We ran r2SCAN on interstitial oxygen near the interface of SiO2 with Si0.75Ge0.25(001) pseudomorphically strained to Si (Si0.75Ge0.25 side of interface 1, 0.1 Å in, coordinated by 2 Si when charged 0 and by 2 Si when charged -2) (remark: one site in one model; its rebonding leaves an atom further out short of a bond; the same calculation in HSE06 missed its lab check) and found that its U_eff (q = -1) is -2.58 eV.
We ran r2SCAN with HSE06 band edges on Cu substituting for Hf in ordered Hf0.5Zr0.5O2 (space group Cmmm) (remark: such peaks were too low in GaN; this method missed its lab check on levels) and found that its luminescence band maximum for radiative capture of an electron by the defect with charge -1 is 2.56 eV.
When Ga substituting for Al next to a N vacancy in wurtzite aluminum nitride (charge 0, spin 1/2, about C1 symmetry, nucleus: N with 4 Al at 1.88 to 1.90 Å, 4.79 Å from the atom with the most spin) is calculated with r2SCAN on HSE06 geometries, the CQ(¹⁴N) is -0.12 MHz and the atomic spin population (Voronoi partitioning) is 0.043 electrons.
We ran PBEsol on HSE06 geometries on Te substituting for P next to a P vacancy in cubic gallium phosphide (+1 charge state, S = 1/2, symmetry close to C1) (remark: this charge is never the stable one) and found that its net unpaired spin on all gallium atoms combined is 0.63 electrons, its net unpaired spin on all phosphorus atoms combined is 0.35 electrons and its net unpaired spin on all tellurium atoms combined is 0.01 electrons.
We ran CCSD(T)//ωB97X-D3(BJ) on the gas-phase dissociation Al(EtCp)Me → Al(EtCp) + CH3 (remark: not checked against measurements) and found that its energy required to break the bond at T = 0 K is 1.01 eV.
We ran r2SCAN on a vacancy on the Ga site near the interface of HfO2 and GaAs (110) (5.0 Å into the GaAs from interface 2, the lower (110) face of GaAs against HfO2, at a site bonded to 4 As, Fermi level at the VBM of GaAs, against α-Ga) (remark: one site in one model; the defect moves or rebonds away from this site; not checked against measurements) and found that its formation energy of the defect with charge q = +3 is 3.97 eV, its formation energy of the defect with charge q = +2 is 3.93 eV, its formation energy of the defect with charge q = +1 is 3.36 eV and its formation energy of the defect with charge q = 0 is 3.87 eV.
We ran HSE06 on r2SCAN geometries on an O atom (bonded to 4 Ga; 3.50 Å from the defect) at an O vacancy (charge +2; the missing O was bonded to 3 Ga; nearest metals Ga at 2.4 Å, Ga at 2.5 Å, Ga at 2.7 Å, Ga at 3.1 Å and Ga at 3.7 Å) in amorphous Ga2O3 (remark: such values missed their lab check; a learned potential made the glass; includes a lasting rearrangement of the glass) and found that its ¹⁷O C_Q is 2.35 MHz.
We ran r2SCAN ΔSCF on r2SCAN+rVV10 geometries on an O atom (in C4H10GaO3; bonded to 2 O) of the adsorbed product of the step O-GaEt2* + O3 → O-GaEt(CH2CH2-OOOH)* (earlier: GaEt3 binds at O-H and loses Et as C2H6) on hydroxylated α-cristobalite SiO2(101) (single silanols, 4.9 OH/nm²) (at a coverage of 0.61/nm²) (remark: its lab check passed, but had no case like this; the product may have lower forms; less sure, as electrons probably drifted into a level that the hole pulls down) and found that its binding energy Eb of the oxygen 1s level with respect to the vacuum level of the surface without adsorbates (calibrated to one measured line) is 540.41 eV, its binding energy offset of the oxygen 1s photoemission peak from the substrate's own peak is 2.44 eV and its relaxation contribution to the O 1s chemical shift with respect to the substrate peak is -0.52 eV.
When Zr migration by the vacancy mechanism in V2N (space group P-31m) (on V's site, paired with a vacancy of V, rich limits set by the pure elements or spontaneous vacancies, ignoring other compounds) is calculated with r2SCAN (remark: this method missed its lab check; diffusion in real samples may be far faster), the activation energy for diffusion including vacancy formation in the vanadium-rich limit is 5.08 eV and the activation energy for diffusion including vacancy formation in the nitrogen-rich limit is 3.44 eV.
We ran r2SCAN + Kubo-Greenwood on PBEsol geometries on Si lattice sites left vacant at random in Co2Si (dicobalt silicide) (space group Pnma) (defect site fraction 12.0/100 overall, 36% on Si sites, FM initial guess, static ions, mean over x, y and z, σ = σ_↑ + σ_↓) (remark: may be somewhat high, as the method gives the perfect crystal a resistivity too; spin mixing could raise it; unreliable and perhaps mostly an artifact, as the method gives even the perfect crystal a sizable resistivity; the host has few or slow carriers, so it may be off severalfold; any ferromagnetism of this host is weak, and may not be real; the lattice partly rebuilt itself on relaxing; a cell changed shape, which a film might not allow; not fully relaxed; this functional tends to overestimate metals' moments) and found that its ρ0 is 117 μΩ-cm and its ratio of residual resistivity ρ0 to defect content is 9.8 μΩ cm per % of sites.
We ran r2SCAN on Pd substituting for Ta in ferroelectric lithium tantalate (space group R3c) (remark: this charge state isn't settled) and found that its d_min(Pd–O), q = +3 is 1.91 Å and its off-centre displacement of the Pd atom at charge +3 is 0.25 Å.
We ran r2SCAN on HSE06 geometries on Tc substituting for Mg in rock-salt magnesium oxide (charge 0, spin 1/2, about D4h symmetry, nucleus: Mg with 6 O at 2.09 to 2.12 Å, 2.99 Å from the atom with the most spin, mean of 4 alike) (remark: the isotropic part lacks core polarization) and found that its ²⁵Mg isotropic hyperfine coupling constant is -0.38 MHz and its anisotropic ²⁵Mg hyperfine coupling constant b (A∥ = a + 2b) is -0.14 MHz.
We ran rev-vdW-DF2 on the surface reaction Al(CH3)3* → Al(CH3)2* + CH3* on the (211) facet of Rh precovered with 1.7 acac nm⁻² (1.78 nm² cell, acac: acetylacetonate) (remark: this method missed its lab check on clean surfaces' barriers; any barrier to entering the layer is left out; only an estimate, as no saddle converged) and found that its ETS − E(gas-phase reactant) is -2.24 eV.
When a shorted capacitor of polar (Pca21) Hf0.5Zr0.5O2 (001) between Si-ended CoSi2(001) electrodes (8 cation planes thick, ordered alloy, fluorite-type CoSi2 strained to fit the film, abrupt single-domain model, polarization counted from cubic fluorite, with 1/2 N added for each outermost cation at its top interface, polarized away from the top interface, planes counted from the interface that the polarization points away from) is calculated with r2SCAN+rVV10 (remark: not checked against measurements; the electrode is strained by up to 5.1%), the N(EF) in cation plane 7 is 0.0062 per eV per cation and the N(EF) in cation plane 8 is 0.19 per eV per cation.
When gaseous VHEt3⁺ (triplet, rearranged, cation of: triethylhydridovanadium) is calculated with ωB97X-D3(BJ), the zero-point energy EZP is 5.596 eV.
We ran DD-PBE0 on an H at an O vacancy site in amorphous In W oxide with In and W in the atomic ratio 5:1 (average over sites) (remark: a learned potential made the glass; not checked against measurements; only 6 of 12 sites gave a value) and found that its reaction energy (eV/H) for vacancy filling from gaseous H2, empty q = +2, filled q = +1, Fermi level pinned at the CBM, negative = favorable is -0.92 eV.